DFT results

compound & space group & system & theory & remark & result \\
\hline
the reaction Rh(cyclo[CCHCHCHCH])* → Rh* + cyclo[CCHCHCHCH]* on Rh(111) & - & - & harmonic transition-state theory on r²SCAN+rVV10//rev-vdW-DF2 & the same calculation in rev-vdW-DF2 missed its lab check on barriers; an adsorbate's ring lies on the surface, and has nearly left its metal; the slab's lower magnetic state isn't used & 200 °C forward rate constant, log10(k/s⁻¹) 2.2; 300 °C forward rate constant, log10(k/s⁻¹) 4.0; 400 °C forward rate constant, log10(k/s⁻¹) 5.3 \\
Ga-Zn-O in the amorphous phase (Ga:Zn at. ratio 2:1) & - & O atom (bonded to 1 Ga and 2 Zn; 2.50 Å from the defect) at interstitial H (charge -1; as H on metal; nearest metals Ga at 1.7 Å, Zn at 1.8 Å, Ga at 2.2 Å, Zn at 3.0 Å and Ga at 3.1 Å) & DFT (r2SCAN) & not checked against measurements; a learned potential made the glass; usually not the lowest form at this charge; without the cell's charged background, about 0.2 eV higher per unit of positive charge; with the core hole its sign may differ & initial-state O 1s core-level shift (CLS) from the mean O binding energy in the defect-free film -0.72 eV; initial-state oxygen 1s core-electron binding energy minus that of the same atom without the defect -0.41 eV \\
bilayer of boron phosphide on MoSSe (S-Mo-Se from the bottom) in AbA Cb stacking & - & stacking listed bottom to top, anions in uppercase, layers strained to a common in-plane lattice constant & DFT (LDA) & not checked against measurements & E$_{v}$ vs. top-surface vacuum level -5.149 eV; conduction band edge with respect to the vacuum level above the slab -4.572 eV \\
near-interface N_O in an a-Al$_{2}$O$_{3}$/a-InGaZnO$_{4}$ stack & - & mixed Ga/In/Zn coordination (1/2/1), 2.7 Å inside a-InGaZnO$_{4}$ from interface 2 & hybrid DFT (HSE06) & one site in one model; a metastable level; includes a wider rearrangement of the stack; this method missed its lab check & thermodynamic charge-state transition energy (0/-1) measured from the valence band top of amorphous InGaZnO$_{4}$ 1.29 eV; E$_{CBM}$(a-InGaZnO$_{4}$) − ε(0/-1) 1.33 eV; thermodynamic charge-state transition energy (0/-1) measured from the valence band top of amorphous Al$_{2}$O$_{3}$ 1.19 eV; E$_{CBM}$(a-Al$_{2}$O$_{3}$) − ε(0/-1) 4.25 eV \\
SiCl4 adsorbed on Si-terminated Mo3Si(110) precovered with 5.9 I per nm² & - & 1.35 nm² cell & rev-vdW-DF2 & - & net QTAIM charge on the adsorbate -0.02 e; ΔWF on adsorption -0.04 eV; highest harmonic vibrational frequency of the adsorbate 594 cm^-1 \\
interstitial Ge in amorphous Cu$_{50}$Ta$_{50}$ & - & relaxation started from the biggest holes in the network, averaged over sites & PBEsol on r²SCAN geometries & the same calculation in r2SCAN missed its lab check; a learned potential made the glass; single hops understate the barrier to diffusion & minimum single-hop barrier 0.86 eV \\
COOH on Br-precovered Mo(321) (6.3 Br/nm²) & - & slab area 1.11 × 10⁻¹⁴ cm² per cell & optB88-vdW//rev-vdW-DF2 & the same calculation in rev-vdW-DF2 missed its lab check on clean surfaces & energy of formation from H$_{2}$O(g), CH$_{4}$(g) and H$_{2}$(g) 1.09 eV; coverage-induced change in adsorption energy from the clean surface (positive if weaker) 0.78 eV \\
hydrolysis of the Si–F bond in Si(SiH$_{3}$)$_{3}$–F (a cluster model of halogen-etched silicon) in aqueous solution & - & no added explicit water, 1 mol L⁻¹ etchant, direct reaction path bypassing any adduct & PBE0-D3(BJ)/SMD//B3LYP-D4 & this method missed its lab check; the change with temperature is unreliable & log10 of the reaction rate per bond in 1/s from the Eyring equation for pure water at 80 °C -7.2; log10 of the reaction rate per bond in 1/s from the Eyring equation for pure water at 160 °C -4.3 \\
isolated Cr atom adsorbed at the B-type ledge of Ir(111) (triangular microfacet geometry) & - & - & transition-state theory on PBEsol with r²SCAN+rVV10's prefactor & the same calculation in r2SCAN+rVV10 missed its lab check on barriers; the prefactor is assumed, and may be tenfold off & step-down rate per path via exchange with a step-edge atom at 25 °C 9.1 s⁻¹; step-down rate per path via exchange with a step-edge atom at 100 °C 1800 s⁻¹; step-down rate per path via exchange with a step-edge atom at 250 °C 740000 s⁻¹; step-down rate per path via exchange with a step-edge atom at 400 °C 2.1e+07 s⁻¹ \\
a single Mg adatom on Ru(0001), with a full layer of H in fcc hollows & - & - & r²SCAN+rVV10 & this method missed its lab check on metal adatoms & adsorption energy relative to the free atom (negative = bound) -1.631 eV \\
GaInZnO$_{4}$ & R3m & Na dopant on a Zn site, ordered model, q = -1, n$_{def}$ = 1×10²⁰ cm⁻³, T = 300 K, BTE-RTA without phonon-carrier scattering & PBEsol (partly with r²SCAN force constants) + T-matrix and Boltzmann transport & the same calculation in r2SCAN missed its lab check on dopants that give free carriers; the defect's scattering is probably a little low; the change in the bonds probably reaches beyond the atoms calculated; the real, disordered material conducts heat much less well & phonon mean free path Λ corresponding to a normalized cumulative thermal conductivity of 50% 190 nm \\
α-cristobalite SiO2(101) with 4.9 single silanols per nm² & - & reaction O-H* + Ti(OMe)4 → O-Ti(OMe)3* + MeOH (first ligand exchange), 1.63 nm² cell & RPBE//r²SCAN+rVV10 & r2SCAN+rVV10 missed its lab check on barriers & energy barrier relative to the adsorbed reactants 0.08 eV; saddle-point energy relative to the reactant asymptote 0.64 eV; reverse barrier from the adsorbed products 0.53 eV; overall ΔE‡ including the desorption step (greatest rise from any state to any that follows it) 0.64 eV \\